First-principles data

diffusion of the pair of substitutional As and a vacancy on Si sites along the Σ5 (310)[001] symmetric tilt grain boundary in diamond-cubic Si (charge 0) was studied in r²SCAN (remark: not checked against measurements), where its E_m along [001] equals 2.31 eV, its E_m along [1-30] equals 2.31 eV, its lowest activation energy for migration along the boundary minus that in the bulk equals 1.17 eV and its migration barrier in the easiest direction minus the bulk's, plus the segregation energy equals 0.10 eV.

Within harmonic transition-state theory on rev-vdW-DF2, SiH2Br2(ads) → SiH2Br(ads) + Br(ads) on Si-terminated TaSi2(10-12) (remark: this method missed its lab check on barriers; it probably has a faster way to split) is found to have a base-10 logarithm of the forward reaction rate constant in s⁻¹ at 200 °C of 10.8, a base-10 logarithm of the forward reaction rate constant in s⁻¹ at 300 °C of 11.2, a base-10 logarithm of the forward reaction rate constant in s⁻¹ at 400 °C of 11.4, a log10 of the reverse rate coefficient in s⁻¹ per surface site at 300 °C, for unit coverages of the reacting species of 4.5 and a base-10 logarithm of the reactive sticking coefficient at 300 °C of 0.0.